the Cl in-diffusion saddle point for the mixed Co–Si termination of CoSi2(110) (1.2 Cl atoms/nm², between its most stable site up to 2.15 Å deep and that 2.15 to 4.3 Å deep) was studied in rev-vdW-DF2 (remark: the saddle leads to a state with a displaced host atom), where its vibrational wavenumber of Cl in the frozen host (lower of two modes normal to the path) equals 239 1/cm and its higher frequency of the two Cl modes orthogonal to the reaction coordinate in a rigid host equals 329 1/cm.
Within ωB97X-D3(BJ), gaseous Pt(OH)(acac) (name: (acetylacetonato)(hydroxo)platinum) is found to have a zero point energy (ZPE) of 3.479 eV.
gaseous CoCl2(NH3) (name: amminedichlorocobalt) was studied in binary-encounter-Bethe (BEB) theory on G0W0 levels//ωB97X-D3(BJ) (remark: not checked against measurements), where its Maxwellian-averaged ionization rate coefficient at an electron temperature of 2 eV equals 3.2e-16 m³/s, its Maxwellian-averaged ionization rate coefficient at an electron temperature of 3 eV equals 2.7e-15 m³/s, its Maxwellian-averaged ionization rate coefficient at an electron temperature of 5 eV equals 1.8e-14 m³/s and its Maxwellian-averaged ionization rate coefficient at an electron temperature of 10 eV equals 9e-14 m³/s.
Within harmonic transition-state theory on RPBE//rev-vdW-DF2, the reaction TiCpCl3* → TiCpCl2* + Cl* on Si-terminated C54-TiSi2(111) precovered with 13.9 H per nm² (1.36 nm² cell) (remark: the surface itself rearranges; may include a further rebuilding of the surface; may be too fast, as any rise to the separated fragments isn't counted) is found to have a log10 of the unblocked reaction probability per gas-surface encounter at 300 °C (no blocking by the layer) of -20.6.